DFT results

Formula, Space group, Theory, Average volume per atom [Å3/atom]
Ge1 Se3 Si1, C2/m, r2SCAN+rVV10, 25.2